Relaxed structures from a DFT study of interstitial H near the interface of Al2O3 on Si(001)

They can include metastable forms and reference structures, such as a clean host or a free molecule. Learned potentials proposed many of the starting structures, and made any amorphous part.

A periodic cell (Al108H9O186Si208, net moment 1 μB), relaxed in HSE06:
511
Lattice="10.8885 10.8885 0 -10.8885 10.8885 0 0.0498 0.3116 31.9149" pbc="T T T"
O 1.413 4.221 0.089
O -6.889 7.087 0.128
O 4.006 7.072 0.137
O 1.341 15.155 0.131
Si -2.527 2.582 0.547
Si 0.21 5.285 0.545
Si -5.797 5.929 0.525
Si 5.089 5.91 0.542
Si -4.901 10.424 0.506
Si 6.004 10.406 0.501
Si -2.535 13.475 0.557
Si 0.145 16.227 0.567
Si -0.205 0.459 0.682
Si 2.532 3.175 0.73
Si -7.878 8.248 0.729
Si 3.008 8.223 0.739
Si -3.174 8.768 0.665
Si 7.729 8.752 0.67
Si -0.215 11.352 0.691
Si 2.456 14.092 0.729
Si 1.354 6.945 1.831
Si -4.032 12.223 1.843
Si 6.861 12.219 1.832
Si 1.345 17.862 1.824
Si -1.353 4.167 1.89
Si -4.114 6.979 1.853
Si 6.773 6.974 1.859
Si -1.414 9.709 1.893
Si 9.482 9.712 1.893
Si -1.381 15.067 1.908
Si 4.09 15.212 1.94
Si 1.403 1.547 1.992
Si 4.088 4.333 1.992
Si -6.6 9.669 2.006
Si 4.287 9.667 1.996
Si 1.383 12.441 2.006
Si 5.495 13.719 3.137
Si -2.712 5.596 3.174
Si 0.013 8.319 3.184
Si -8.063 11.038 3.25
Si 2.825 11.041 3.24
Si -5.387 13.722 3.162
Si -2.727 16.488 3.199
Si 0.015 19.218 3.197
Si -0.02 2.861 3.341
Si 2.692 5.652 3.326
Si -0.039 13.759 3.349
Si 2.687 16.534 3.292
Si -5.37 8.269 3.386
Si 5.516 8.272 3.385
Si -2.701 11.029 3.36
Si 8.191 11.032 3.356
Si -4.06 4.214 4.539
Si -1.352 6.961 4.567
Si -9.485 9.678 4.57
Si 1.401 9.675 4.557
Si -6.749 12.426 4.607
Si 4.14 12.428 4.596
Si -4.063 15.103 4.565
Si 1.365 15.139 4.644
Si -1.351 17.854 4.573
Si -1.345 1.505 4.697
Si 1.364 4.246 4.656
Si -6.808 6.95 4.67
Si 4.084 6.96 4.685
Si -4.026 9.644 4.713
Si 6.864 9.646 4.71
Si -1.356 12.394 4.704
Si -5.416 5.56 5.949
Si 0.056 0.131 5.976
Si -2.72 2.897 5.985
Si 2.755 2.875 5.976
Si 0.003 5.62 5.979
Si 5.47 5.564 5.965
Si -8.156 8.333 5.989
Si -2.659 8.287 6.02
Si 2.729 8.342 5.992
Si 8.229 8.29 6.023
Si -5.415 11.05 5.998
Si 0.056 11.018 5.969
Si 5.474 11.053 5.992
Si -2.722 13.785 6.001
Si 2.756 13.766 5.966
Si 0.008 16.509 5.978
Si 1.401 1.502 7.339
Si -1.346 4.25 7.341
Si 4.114 4.228 7.334
Si -4.057 6.921 7.333
Si 6.833 6.925 7.34
Si 1.381 6.97 7.346
Si -6.788 9.684 7.347
Si -1.294 9.67 7.344
Si 4.1 9.69 7.345
Si 9.594 9.671 7.348
Si 1.402 12.39 7.331
Si -1.341 15.139 7.344
Si 4.118 15.115 7.325
Si 1.383 17.857 7.347
Si -4.059 12.409 7.366
Si 6.833 12.412 7.357
Si 0.021 2.868 8.688
Si -2.693 5.595 8.717
Si 2.763 5.596 8.687
Si -5.414 8.308 8.687
Si 0.043 8.33 8.718
Si 5.473 8.312 8.688
Si -8.144 11.031 8.715
Si -2.663 11.037 8.694
Si 2.745 11.035 8.713
Si 8.225 11.04 8.693
Si -5.427 13.775 8.709
Si 0.025 13.754 8.687
Si 5.464 13.776 8.702
Si -2.689 16.484 8.719
Si 2.768 16.482 8.683
Si 0.045 19.218 8.719
Si 1.393 4.233 10.031
Si -4.027 9.666 10.037
Si 6.861 9.669 10.037
Si -6.779 12.399 10.042
Si 4.112 12.401 10.039
Si 1.397 15.12 10.03
Si -1.325 1.509 10.086
Si -4.051 4.231 10.066
Si -6.76 6.942 10.065
Si 4.127 6.944 10.065
Si -1.333 6.984 10.053
Si -9.501 9.678 10.096
Si 1.388 9.68 10.094
Si -1.323 12.397 10.085
Si -4.049 15.12 10.067
Si -1.33 17.873 10.055
Si -2.718 2.862 11.438
Si 2.736 2.851 11.39
Si -5.36 5.614 11.441
Si 0.038 5.617 11.369
Si -8.131 8.296 11.421
Si -2.683 8.323 11.442
Si 2.757 8.298 11.42
Si 8.206 8.324 11.442
Si -5.371 11.066 11.364
Si 5.517 11.068 11.364
Si -2.716 13.75 11.437
Si 2.738 13.739 11.39
Si -5.36 16.504 11.44
Si 0.041 16.504 11.368
Si 0.024 0.144 11.476
Si 0.025 11.032 11.476
Si -1.353 4.293 12.702
Si -6.707 9.686 12.67
Si 4.181 9.688 12.67
Si -6.732 15.07 12.691
Si 4.156 15.069 12.692
Si -1.351 15.181 12.701
Si 1.398 1.521 12.813
Si 1.377 6.936 12.779
Si -1.37 9.686 12.849
Si 9.517 9.686 12.85
Si -4.062 12.376 12.83
Si 1.4 12.409 12.812
Si 6.825 12.376 12.832
Si 1.378 17.823 12.78
Si -3.99 6.965 12.853
Si -3.99 17.854 12.852
Si 2.819 5.522 14.006
Si 2.82 16.409 14.008
Si -0.054 2.945 14.056
Si -5.365 8.423 14.103
Si 5.523 8.424 14.102
Si -8.03 10.993 14.059
Si 2.858 10.993 14.059
Si -0.052 13.834 14.056
Si -2.612 5.572 14.224
Si -0.013 8.279 14.163
Si -5.44 13.758 14.164
Si 5.447 13.758 14.166
Si -2.611 16.461 14.222
Si -0.013 19.167 14.163
Si -2.741 11.041 14.271
Si 8.146 11.041 14.272
Si -6.736 6.966 15.26
Si 4.152 6.967 15.259
Si 1.438 4.191 15.357
Si -9.445 9.669 15.358
Si 1.443 9.669 15.359
Si 1.439 15.079 15.359
Si -1.394 1.657 15.516
Si -1.393 12.546 15.515
Si -4.051 15.086 15.526
Si 6.836 15.087 15.527
Si -6.788 12.368 15.551
Si 4.1 12.367 15.552
Si -1.289 6.943 15.678
Si -4.12 9.689 15.708
Si 6.767 9.688 15.709
Si -1.289 17.83 15.678
Si 0.465 0.604 16.395
Si 0.465 11.491 16.397
Si -5.189 5.905 16.642
Si 5.699 5.904 16.64
Si 2.675 8.133 16.615
Si -8.733 13.175 16.557
Si 2.155 13.173 16.56
Si 2.675 19.021 16.614
Si 0.519 5.805 16.757
Si 0.519 16.693 16.758
Si -2.912 8.108 17.021
Si -2.93 13.618 17.04
Si 7.955 13.617 17.04
Si -2.913 18.995 17.02
O 1.569 7.018 17.147
Si -5.288 11.328 17.085
Si 5.599 11.326 17.087
O 1.569 17.907 17.147
O -4.036 6.918 17.276
O -4.036 17.804 17.276
O -3.917 12.275 17.503
O 6.969 12.274 17.503
H 0.155 0.313 17.824
H 4.924 5.348 17.765
O -7.299 8.711 17.797
O 3.589 8.71 17.799
H 0.153 11.2 17.825
H 4.925 16.238 17.768
O 2.179 2.359 18.219
O 0.44 5.045 18.206
O 2.182 13.245 18.222
O 0.44 15.933 18.208
O -2.367 8.759 18.387
O 8.521 8.758 18.386
O -2.604 3.348 18.468
O -2.599 14.235 18.469
O -5.686 11.271 18.72
O 5.202 11.268 18.722
Al 1.067 3.628 19.246
Al 1.067 14.515 19.247
O -9.397 10.035 19.287
O 1.489 10.035 19.287
Al -9.275 11.744 19.28
Al 1.614 11.743 19.283
Al -3.856 11.779 19.403
Al 7.03 11.777 19.404
Al -7.156 8.266 19.455
Al 3.733 8.264 19.456
O 2.503 4.669 19.603
O -5.459 7.608 19.619
O 5.432 7.607 19.617
O -2.1 11.496 19.605
O 8.787 11.496 19.602
O 2.503 15.556 19.604
O 0.348 2.053 19.682
O 0.349 12.941 19.682
Al 1.163 6.046 19.752
O -5.475 15.591 19.828
O 5.411 15.589 19.831
Al 1.164 16.933 19.755
O -2.969 5.611 19.861
Al -2.239 9.633 19.928
Al 8.651 9.632 19.927
O -2.965 16.497 19.863
O 2.247 7.475 20
O 2.248 18.363 19.999
Al -3.25 3.774 20.142
Al -4.63 6.15 20.053
O -0.196 7.203 20.095
Al -3.244 14.661 20.144
Al -4.626 17.038 20.05
O -0.193 18.089 20.096
O -3.976 10.166 20.304
O 6.914 10.164 20.306
O -4.3 13.186 20.31
O 6.586 13.184 20.31
Al 0.858 8.781 20.356
Al -6.439 11.105 20.402
Al 4.449 11.102 20.406
Al 0.859 19.668 20.354
O -7.983 11.949 20.492
O 2.903 11.941 20.499
Al -1.052 1.599 20.626
Al 3.908 4.427 20.583
O 0.283 4.674 20.574
Al -1.048 12.484 20.629
Al 3.905 15.312 20.587
O 0.283 15.56 20.576
Al -1.766 6.63 20.7
O -6.599 9.411 20.683
O 4.292 9.407 20.686
Al -1.762 17.515 20.704
O -0.719 9.621 20.81
O -0.718 20.509 20.806
Al -4.862 8.724 20.963
Al 6.03 8.72 20.964
O -2.809 8.106 21.081
O -2.805 18.991 21.08
O -1.816 3.128 21.154
O -1.811 14.014 21.16
O -6.744 13.921 21.632
O 4.14 13.914 21.63
O -4.768 6.601 21.799
O 6.123 6.604 21.796
O -5.652 11.621 21.912
O 5.241 11.617 21.914
O -0.269 0.925 22.038
O 3.42 5.493 22.014
O -0.259 11.812 22.038
O 3.417 16.375 22.021
Al -0.444 4.441 22.143
O 1.381 9.202 22.114
Al -8.062 12.789 22.052
Al 2.821 12.785 22.058
Al -5.026 13.387 22.061
Al 5.861 13.386 22.06
O -3.947 14.939 22.054
O 6.939 14.94 22.052
Al -0.441 15.319 22.146
O 1.381 20.087 22.111
O -1.796 5.691 22.227
O -1.793 16.573 22.23
O 1.545 3.111 22.381
O 1.542 13.996 22.39
Al -0.239 10.031 22.518
Al -0.238 20.918 22.514
O -4.67 9.138 22.728
O 6.227 9.136 22.73
Al 4.669 6.463 22.758
Al 4.666 17.348 22.76
Al -2.674 8.441 22.883
Al 8.216 8.439 22.883
Al -4.217 10.929 22.903
Al 6.679 10.928 22.901
O -3.516 12.555 22.905
O 7.374 12.557 22.906
Al -2.552 3.118 22.96
Al 2.184 4.641 22.979
Al -2.552 14.003 22.965
Al 2.181 15.524 22.99
Al -3.657 5.572 23.097
O 0.731 5.603 23.054
Al -3.653 16.458 23.098
O 0.728 16.484 23.058
O -0.885 8.302 23.183
O -2.536 10.212 23.248
O 8.361 10.212 23.244
O -0.885 19.184 23.181
O -6.898 7.961 23.255
O 3.994 7.964 23.255
O -8.706 11.769 23.316
O 2.186 11.766 23.33
O -0.806 3.166 23.428
Al -8.456 8.758 23.405
Al 2.438 8.767 23.408
O -0.806 14.045 23.438
Al 0.444 1.806 23.495
Al 0.441 12.681 23.513
Al 0.03 6.992 23.946
Al 0.025 17.872 23.948
O -3.226 7.148 23.954
O -5.587 13.618 23.968
O 5.298 13.621 23.96
O -5.389 16.452 23.991
O 5.497 16.452 23.995
O -3.222 18.033 23.954
O -0.141 10.825 24.241
O -0.125 21.7 24.237
O -2.913 4.35 24.3
Al -5.902 9.175 24.269
Al 4.994 9.175 24.271
O -2.912 15.234 24.304
O 2.997 4.144 24.443
O -5.155 10.825 24.488
O 5.744 10.824 24.488
O 2.99 15.035 24.458
O 1.479 7.84 24.573
O 1.476 18.719 24.572
O -7.684 9.747 24.715
O 3.216 9.75 24.721
Al -6.126 15.089 24.707
Al 4.758 15.088 24.708
Al -1.752 10.48 24.833
Al 9.149 10.473 24.828
Al -8.737 11.324 25.072
Al 2.174 11.33 25.09
Al -5.799 12.309 25.086
Al 5.105 12.312 25.081
O 1.057 2.051 25.28
O 1.071 12.933 25.299
O -0.609 6.15 25.356
O -0.606 17.031 25.363
Al -1.998 5.065 25.585
Al -3.478 7.683 25.642
Al 7.412 7.676 25.642
O -5.167 8.294 25.639
O 5.724 8.287 25.638
Al -1.997 15.946 25.59
O -2.321 9.042 25.692
O 8.571 9.037 25.687
O -7.432 12.452 25.674
O 3.477 12.46 25.684
Al 2.343 3.137 25.844
Al 2.355 14.019 25.871
Al 2.02 8.442 26.195
O -2.347 11.481 26.185
O 8.566 11.478 26.18
Al 2.017 19.325 26.191
O -3.145 6.103 26.434
O -9.434 10.221 26.436
O 1.469 10.226 26.447
O -3.148 16.983 26.434
O -6.373 15.228 26.483
O 4.512 15.221 26.484
O 1.865 4.883 26.607
O -5.006 12.895 26.568
O 5.908 12.904 26.55
O 1.866 15.754 26.642
O 3.485 18.319 26.746
O -1.006 4.225 26.808
O 3.486 7.43 26.75
O -1.006 15.112 26.821
Al 0.291 5.75 26.921
Al 0.285 16.633 26.936
Al 3.423 5.699 27.06
Al 3.43 16.589 27.066
O 0.817 7.524 27.178
Al -3.527 12.255 27.19
Al 7.378 12.251 27.177
O 0.821 18.406 27.182
Al 8.25 9.749 27.343
Al -2.645 9.764 27.348
Al -5.681 8.114 27.411
Al 5.207 8.104 27.409
O -3.622 8.292 27.663
O 7.269 8.282 27.657
Al -10.461 10.863 27.743
Al 4.758 13.739 27.678
O -8.114 13.759 27.713
Al -6.141 13.752 27.686
Al 0.45 10.88 27.758
O 2.794 13.743 27.753
O -0.93 9.746 27.926
O -0.932 20.612 27.938
Al -1.202 2.985 27.994
Al -1.204 13.874 28.01
O -5.214 6.542 28.246
Al -3.253 6.593 28.157
O -3.821 10.885 28.228
O 7.087 10.877 28.214
O -2.912 13.534 28.18
O 7.98 13.532 28.174
Al -3.256 17.474 28.157
O -0.256 1.526 28.327
O 5.674 6.539 28.256
O -0.241 12.429 28.346
O -6.183 9.422 28.379
O 4.717 9.413 28.378
O -1.438 6.899 28.526
Al -0.241 8.153 28.46
O -1.437 17.778 28.52
Al -0.232 19.025 28.473
O 0.519 5.237 28.683
O 0.518 16.13 28.702
Al 1.919 4.202 28.788
O 3.341 5.272 28.833
O -6.439 12.241 28.789
O 4.496 12.229 28.76
Al 1.928 15.096 28.78
O 3.345 16.174 28.837
O -9.079 10.953 28.94
Al -8.167 12.437 28.949
O 1.824 10.972 28.961
Al 2.774 12.441 29.046
O -5.265 14.667 28.958
O 5.625 14.668 28.955
Al -5.42 10.747 29.13
Al 5.497 10.735 29.112
O -2.908 5.229 29.279
O -2.915 16.117 29.285
Al 5.02 5.4 29.416
Al 5.025 16.292 29.408
Al -3.583 14.529 29.534
Al 7.31 14.53 29.525
Al -1.061 5.42 29.617
Al -1.069 16.31 29.628
O -0.976 3.517 29.68
O -0.981 14.412 29.694
O 1.661 2.72 29.855
O 0.543 8.632 29.863
O 1.68 13.646 29.898
O 0.559 19.5 29.876
Al -0.012 2.092 30.168
Al 0.004 12.999 30.183
Al -9.487 9.959 30.381
Al 1.394 9.965 30.388
O 5.719 10.875 30.841
O -5.185 10.902 30.851
O -10.481 11.348 31.039
H 3.538 11.722 31.03
O -5.373 16.454 31.039
O 5.535 16.483 31.024
O 0.41 11.36 31.052
O -0.598 6.008 31.177
H -2.699 8.699 31.201
H 8.202 8.682 31.206
H 3.191 12.37 31.231
O -3.357 14.061 31.162
O 7.538 14.061 31.153
O -0.657 16.931 31.188
O -8.29 9.615 31.522
O 2.578 9.568 31.523
H -7.516 13.735 31.56
O -1.104 2.001 31.889
O -1.108 12.899 31.903
